Calculated properties

Ta3P5 (space group Cmcm), +3% biaxial strain in the (010) plane, other dimensions held | PET-MAD-S 1.6 (machine-learned potential) | lowest optical phonon at the zone centre (negative if imaginary) 32.94 cm⁻¹
AgCuCdSiSe4 (space group I-4) | PET-OMat-S (machine-learned potential) | lowest optical phonon at the zone centre (negative if imaginary) 36.07 cm⁻¹ | mean lattice thermal conductivity at 300 K 0.960 W/(m K) | lattice thermal conductivity across the c axis at 300 K 1.057 W/(m K) | lattice thermal conductivity along the c axis at 300 K 0.766 W/(m K) | mean lattice thermal conductivity at 300 K with a single isotope of each element 0.966 W/(m K)